Calculated properties

We ran PET-MAD corrected by r2SCAN, by classical dynamics at 300 K on CaHgZn2O4 (space group I-42m) (temperature: 1600) and found that its linear thermal expansion at 300 K in dynamics under a potential corrected by DFT is 6.0 10⁻⁶/K.